First-principles data

Formula & Space group & Functional & Remark & Result \\
\hline
B$_2$CaIr$_2$ & Fddd & r2SCAN with spin–orbit coupling & The undoped crystal's own electrons and holes change the coefficient by 10 μV/K or more up to 10²¹ per cm³ at 300 K, up to 10²¹ at 600 K and up to 10²¹ at 900 K, and the second set's often at heavier doping and lower temperature too. Those values hang on the overlap, and on giving electrons and holes the same relaxation time. r2SCAN can close a real gap. HSE06 gives these bands no gap & thermoelectric power of the undoped crystal at 300 K with density-of-states scattering 2 μV/K; thermoelectric power of the undoped crystal at 600 K with density-of-states scattering 7 μV/K; thermoelectric power of the undoped crystal at 900 K with density-of-states scattering 13 μV/K \\
BaGe$_3$Mg$_4$ & P4/mmm & HSE06 with spin–orbit coupling & - & thermoelectric power of the undoped crystal at 300 K with density-of-states scattering -39 μV/K; thermoelectric power of the undoped crystal at 600 K with density-of-states scattering -48 μV/K; thermoelectric power of the undoped crystal at 900 K with density-of-states scattering -50 μV/K \\
AuBiNa$_2$ & Cmcm & r2SCAN with spin–orbit coupling & The undoped crystal's own electrons and holes change the coefficient by 10 μV/K or more up to 10¹⁸ per cm³ at 300 K, up to 10¹⁹ at 600 K and up to 10²⁰ at 900 K, and the second set's often at heavier doping and lower temperature too. Those values hang on the gap, and on giving electrons and holes the same relaxation time. r2SCAN usually makes a gap too narrow. HSE06 gives these bands a gap of 0.39 eV & thermoelectric power of the undoped crystal at 300 K with density-of-states scattering -76 μV/K; thermoelectric power of the undoped crystal at 600 K with density-of-states scattering -94 μV/K; thermoelectric power of the undoped crystal at 900 K with density-of-states scattering -86 μV/K \\
HfLa$_2$N$_2$S$_2$ & I4/mmm & r2SCAN with spin–orbit coupling & The undoped crystal's own electrons and holes change the coefficient by 10 μV/K or more up to 10¹⁸ per cm³ at 900 K, and the second set's often at heavier doping and lower temperature too. Those values hang on the gap, and on giving electrons and holes the same relaxation time. r2SCAN usually makes a gap too narrow. HSE06 gives these bands a gap of 1.62 eV & thermoelectric power of the undoped crystal at 600 K with density-of-states scattering 121 μV/K; thermoelectric power of the undoped crystal at 900 K with density-of-states scattering 139 μV/K \\
SrZn2Sb2 & P-3m1 & r2SCAN with spin–orbit coupling & The undoped crystal's own electrons and holes change the coefficient by 10 μV/K or more up to 10²⁰ per cm³ at 300 K, up to 10²⁰ at 600 K and up to 10²⁰ at 900 K, and the second set's often at heavier doping and lower temperature too. Those values, of which some even have their sign reversed, hang on the overlap, and on giving electrons and holes the same relaxation time. r2SCAN can close a real gap. HSE06 gives these bands a gap of 0.13 eV & thermoelectric power of the undoped crystal at 300 K with density-of-states scattering -66 μV/K; thermoelectric power of the undoped crystal at 600 K with density-of-states scattering -84 μV/K; thermoelectric power of the undoped crystal at 900 K with density-of-states scattering -76 μV/K \\
Br$_4$NbOTl & C2 & HSE06 with spin–orbit coupling & - & thermoelectric power of the undoped crystal at 900 K with density-of-states scattering 549 μV/K \\
Cu$_2$O$_4$Sr & I4$_1$/a & r2SCAN with spin–orbit coupling & The undoped crystal's own electrons and holes change the coefficient by 10 μV/K or more up to 10¹⁸ per cm³ at 600 K and up to 10¹⁹ at 900 K, and the second set's often at heavier doping and lower temperature too. Those values, of which some even have their sign reversed, hang on the gap, and on giving electrons and holes the same relaxation time. r2SCAN usually makes a gap too narrow. HSE06 gives these bands a gap of 2.30 eV; The holes are so heavy that they may hop rather than move in bands, which the calculation assumes & thermoelectric power of the undoped crystal at 600 K with density-of-states scattering -676 μV/K; thermoelectric power of the undoped crystal at 900 K with density-of-states scattering -425 μV/K \\
BiAl2S4 & P4/nnc & r2SCAN with spin–orbit coupling & - & thermoelectric power of the undoped crystal at 900 K with density-of-states scattering 347 μV/K \\
NaCl-type yttrium monophosphide & - & r2SCAN with spin–orbit coupling & The undoped crystal's own electrons and holes change the coefficient by 10 μV/K or more up to 10²⁰ per cm³ at 300 K, up to 10²⁰ at 600 K and up to 10²¹ at 900 K, and the second set's often at heavier doping and lower temperature too. Those values, of which some even have their sign reversed, hang on the overlap, and on giving electrons and holes the same relaxation time. r2SCAN can close a real gap. HSE06 gives these bands no gap & thermoelectric power of the undoped crystal at 300 K with density-of-states scattering -6 μV/K; thermoelectric power of the undoped crystal at 600 K with density-of-states scattering -13 μV/K; thermoelectric power of the undoped crystal at 900 K with density-of-states scattering -18 μV/K \\
C$_4$RhSc$_3$ & C2/m & r2SCAN with spin–orbit coupling & The undoped crystal's own electrons and holes change the coefficient by 10 μV/K or more up to 10²¹ per cm³ at 300 K, up to 10²¹ at 600 K and up to 10²¹ at 900 K, and the second set's often at heavier doping and lower temperature too. Those values hang on the overlap, and on giving electrons and holes the same relaxation time. r2SCAN can close a real gap & thermoelectric power of the undoped crystal at 300 K with density-of-states scattering -33 μV/K; thermoelectric power of the undoped crystal at 600 K with density-of-states scattering -34 μV/K; thermoelectric power of the undoped crystal at 900 K with density-of-states scattering -29 μV/K \\
AgCu$_2$S$_4$Ta & P$\bar{4}$2m & r2SCAN with spin–orbit coupling & - & thermoelectric power of the undoped crystal at 900 K with density-of-states scattering 189 μV/K \\
pyrite-type ruthenium diselenide & - & r2SCAN with spin–orbit coupling & The undoped crystal's own electrons and holes change the coefficient by 10 μV/K or more up to 10¹⁹ per cm³ at 600 K and up to 10²⁰ at 900 K, and the second set's often at heavier doping and lower temperature too. Those values, of which some even have their sign reversed, hang on the gap, and on giving electrons and holes the same relaxation time. r2SCAN usually makes a gap too narrow. HSE06 gives these bands a gap of 1.24 eV & thermoelectric power of the undoped crystal at 300 K with density-of-states scattering -781 μV/K; thermoelectric power of the undoped crystal at 600 K with density-of-states scattering -357 μV/K; thermoelectric power of the undoped crystal at 900 K with density-of-states scattering -224 μV/K \\
As$_2$BRb$_3$ & C2/c & r2SCAN with spin–orbit coupling & - & thermoelectric power of the undoped crystal at 900 K with density-of-states scattering -990 μV/K \\
AsPrS & Pnma & r2SCAN with spin–orbit coupling & The undoped crystal's own electrons and holes change the coefficient by 10 μV/K or more up to 10¹⁸ per cm³ at 300 K, up to 10¹⁹ at 600 K and up to 10²⁰ at 900 K, and the second set's often at heavier doping and lower temperature too. Those values, of which some even have their sign reversed, hang on the gap, and on giving electrons and holes the same relaxation time. r2SCAN usually makes a gap too narrow. In the DFT code and without spin-orbit coupling, HSE06 gives these bands a gap of 0.05 eV & thermoelectric power of the undoped crystal at 300 K with density-of-states scattering -30 μV/K; thermoelectric power of the undoped crystal at 600 K with density-of-states scattering -6 μV/K; thermoelectric power of the undoped crystal at 900 K with density-of-states scattering 1 μV/K \\
ordered Ba$_3$As$_{0.5}$P$_{1.5}$ & R3 & r2SCAN with spin–orbit coupling & The undoped crystal's own electrons and holes change the coefficient by 10 μV/K or more up to 10¹⁸ per cm³ at 900 K, and the second set's often at heavier doping and lower temperature too. Those values hang on the gap, and on giving electrons and holes the same relaxation time. r2SCAN usually makes a gap too narrow. HSE06 gives these bands a gap of 1.43 eV & thermoelectric power of the undoped crystal at 900 K with density-of-states scattering -587 μV/K \\
Ag$_3$P$_6$Si$_3$Sn$_2$ & I$\bar{4}$3m & HSE06 with spin–orbit coupling & - & thermoelectric power of the undoped crystal at 300 K with density-of-states scattering -716 μV/K; thermoelectric power of the undoped crystal at 600 K with density-of-states scattering -262 μV/K; thermoelectric power of the undoped crystal at 900 K with density-of-states scattering -76 μV/K \\